{"formula": "Ce₂SeCl₂F₂", "sg": "R3̄m", "xc": "r²SCAN+rVV10 shifted to the HSE06 gap", "refractive index at long wavelengths": 1.91, "electronic permittivity": 3.64, "refractive index at 589 nm": 1.94, "birefringence at long wavelengths": 0.002, "birefringence at 589 nm": 0.006, "Abbe number": 35}
{"formula": "HfMoCr₄", "sg": "F4̄3m", "xc": "r2SCAN", "field gradient Vzz (Hf) [×10²¹ V/m²]": 0.00, "field gradient Vzz (Mo) [×10²¹ V/m²]": 0.00, "field gradient Vzz (Cr) [×10²¹ V/m²]": -2.37, "field gradient's asymmetry (Cr)": 0.00, "quadrupole coupling size (Cr) [MHz]": 8.58, "highest NQR line (Cr) [MHz]": 4.29}
{"formula": "Y4TeSeS2", "sg": "P2/m", "xc": "r2SCAN", "permittivity at 633 nm (ε1)": -4.1, "permittivity at 633 nm (ε2)": 11}
{"formula": "HfRu₃Al₂", "sg": "P4/mmm", "xc": "r2SCAN", "quadrupole coupling size (Al) [MHz]": 1.71, "highest NQR line (Al) [MHz]": 0.512}
{"formula": "YMg₂In", "sg": "P4/mmm", "xc": "r2SCAN", "field gradient Vzz (Y) [×10²¹ V/m²]": 2.61, "field gradient's asymmetry (Y)": 0.00, "field gradient Vzz (Mg) [×10²¹ V/m²]": 0.88, "field gradient's asymmetry (Mg)": 0.24, "quadrupole coupling size (Mg) [MHz]": 4.26, "highest NQR line (Mg) [MHz]": 1.26}
{"formula": "Ir₂CuSn₄", "sg": "R3̄m", "xc": "r2SCAN", "formation energy [eV per atom]": -0.19}
{"formula": "NbCr2Si6", "sg": "C222", "xc": "r2SCAN", "states at the Fermi level per eV per atom of its element (Nb 4d)": 0.21, "states at the Fermi level per eV per atom of its element (Cr 3d)": 0.42, "states at the Fermi level per eV per atom of its element (Si 3p)": 0.023}
{"formula": "Ti₆N₅", "sg": "C2/m", "xc": "r2SCAN", "plasma frequency [eV]": 3.37, "rms Fermi velocity [×10⁵ m/s]": 3.12, "resistivity times mean free path [×10⁻¹⁶ Ω m²]": 14.8, "lowest plasma frequency [eV]": 3.12, "highest plasma frequency [eV]": 3.50, "resistivity times mean free path along best axis [×10⁻¹⁶ Ω m²]": 13.8}